Q: What does PBEsol give for ordered Ta3Sn0.5Ge0.5 (Pm-3) (+1.5% (001) biaxial strain)?
A: The density ρ is 14.87 g/cm3, the mean distance to the closest neighbouring atom is 2.660 Å, the min. Ge–1NN distance is 2.884 Å, the maximum distance from Ge to its first-shell neighbors is 2.932 Å and the εzz (z normal to the (001) plane) is -1.188 %.

Q: What does PBEsol give for ordered CoPdGe0.5Si1.5 (Pm)?
A: The density ρ is 7.635 g/cm3, the mean distance to the closest neighbouring atom is 2.312 Å, the cell parameter a is 5.390 Å, the lattice parameter b is 3.302 Å, the unit-cell edge length c is 5.961 Å and the lattice parameter β (conventional cell) is 90.90 °.

Task: estimate the PBEsol result for Pb2CaPSb (P3m1).
Answer: density ρ 6.781 g/cm3, mean distance to the closest neighbouring atom 2.891 Å, cell parameter a 4.223 Å, unit-cell edge length c 9.629 Å and Pb-site bond distance averaged over the first neighbor shell 3.013 Å

Task: estimate the PBE+D3(BJ) result for SnMoSSe3 (P3m1).
Answer: density ρ 6.253 g/cm3, mean distance to the closest neighbouring atom 2.600 Å, cell parameter a 3.450 Å, unit-cell edge length c 12.46 Å and mean Sn-site bond distance (CN = 6) 2.698 Å